First-principles data

Within r²SCAN, rhombohedral BiTlS2 in R-3m is found to have a total magnetic moment per atom of 0.0 Bohr magnetons per atom.
Within AFQMC on cohesion (with the RPA's size correction), tetragonal AlGaMgS4 in I-4 is found to have an AFQMC cohesive energy of 4.167 eV/atom and a fraction of the cohesive energy due to electron correlation of 33 %.
The (101) surface of SrPd2In in Pnma was studied in r²SCAN, where its surface energy σ equals 0.7 J m-2.
Within r²SCAN, orthorhombic Al6Rh5Fe in Immm is found to have a mean atomic volume of 13 Å^3/atom.